DFT results

O3 Ti2(103) surface [Immm, #71], on: cation by r2SCAN+U (remark: with the H2O split) => H2O adsorption energy at a metal or metalloid cation site -0.97 eV, E_ads(H2O) − E_ads(NH3) on a metal or metalloid ion 0.08 eV
TlAgMgCdSe4 [I-4] by HSE06 hybrid DFT => calculated energy band gap 1.0 eV
Be4 Cd1 Te5(010) surface [Imm2, #44] by r2SCAN+rVV10 => γ_surf 0.5 J/m2
Co2 Si1 Zn1 [P4/mmm, #123] by r2SCAN meta-GGA => elongation of the Wulff polyhedron 1, Wulff shape flatness 1.09, mean specific surface energy of the Wulff polyhedron 1.91 J/m2, E_f of a 5 nm nanoparticle -0.100 eV per atom, sphericity of the equilibrium crystal shape 0.93
Fe2 Mn1 Nb2 Si1 [Cmcm, #63] by r2SCAN meta-GGA => magnetic moment per atom 0.0 Bohr magnetons per atom
ordered Ga0.25Al0.75N [P63mc, #186] by r2SCAN meta-GGA => shear elastic modulus 127 GPa, Young's modulus E 317 GPa
Mg1 Pd1 Sr1(112) surface [Pnma, #62] by r2SCAN meta-GGA => E_vac − EF 3.1 eV
Al1 Cs2 Ga1 Te4 [C2/c, #15] by r2SCAN+rVV10 => mean atomic volume 39 Å³/atom
Li3Ba3Lu2ScO9 [C2221] by r2SCAN+rVV10 => mean atomic volume 14 Å³/atom
Nb5 O30 V7 [Pm, #6] by G0W0 from r2SCAN => calculated G0W0 band gap 3.11 eV
Ca4 Hf3 Ni1 O12 [P-1, #2] by r2SCAN+U => shear elastic modulus 98 GPa, Young's modulus E 247 GPa
Cs1 La1 O2 [R-3m, #166] by r2SCAN, with faces that a learned potential relaxed and DFT didn't => E_form of a 5 nm particle from MLFF-relaxed slabs not re-relaxed in DFT -2.698 eV per atom
Cu1 Li1 O2 [R-3m, #166] by r2SCAN meta-GGA => elongation of the Wulff polyhedron 1, Wulff shape flatness 1.03, mean specific surface energy of the Wulff polyhedron 0.96 J/m2, E_f of a 5 nm nanoparticle -1.188 eV per atom, sphericity of the equilibrium crystal shape 0.84
Mo8 Re1 S15 [Cm, #8] by r2SCAN+rVV10 => magnetic moment per atom 0.0 Bohr magnetons per atom
Bi4NbO7Cl3 [Cm] by r2SCAN+D4 => mean atomic volume 17 Å³/atom
Co1 Y1 [Pm-3m, #221] by r2SCAN, from the Fermi surface => average plasma frequency ωp 3.31 eV